First-principles data

crystal  space group  case  method  result
AuNbS3  P21/m  sheet, 2 layers  HSE06+D3  ionization energy 6.00 eV
trigonal In2BAs3  P3m1  Ga replacing In (GaIn) (site 4 of 4), 1 in 16  DFT (r2SCAN)  cell parameter a 4.014 Å; unit cell dimension c 20.00 Å; average bond length at the dopant site (4 nearest neighbors) 2.426 Å; change in average atomic volume -1.085 %